CoTaTi₄ (space group Cmmm) / r2SCAN with spin–orbit coupling / magnetic anisotropy constant: 1.08 MJ/m³ / magnetic anisotropy energy: 0.65 meV per magnetic atom
C26H46Si2 (space group P-1) / r2SCAN+rVV10 / mean Bader charge (H): -0.01 e
Hf₃Ba₄O₁₀ (space group I4/mmm), interstitial O, defect formation energy minimized over growth conditions / r2SCAN with HSE06 band edges / formation energy with Fermi level at valence band top (charge +2): 1.37 eV / formation energy with Fermi level at valence band top (charge 0): 1.47 eV
HfMn2Ga4 (space group I4/mmm) / r2SCAN with spin–orbit coupling / magnetic anisotropy constant: 1.37 MJ/m³ / magnetic anisotropy energy: 0.46 meV per magnetic atom
NbFe₂Se₃ (space group P2₁/m) / r2SCAN with spin–orbit coupling / orbital moments (spins along [1 0 −0.57], Nb): -0.011 μB
Ti2IrAu (space group P4/mmm), 193Ir Mössbauer spectrum / DFT (r2SCAN) / quadrupole splitting (Ir): 0.38 mm/s / field gradient Vzz (Ir): 2.45 ×10²¹ V/m² / field gradient's asymmetry (Ir): 0.00
karrooite (magnesium dititanate) (space group Cmcm), Nb dopant on a Ti site / r2SCAN with HSE06 band edges (remark: further charges may be stable) / transition level below conduction band (+1/0): 0.39 eV
amorphous Se₀.₆₂As₀.₂In₀.₁₈ / DFT (r2SCAN) / static dielectric constant: 13.919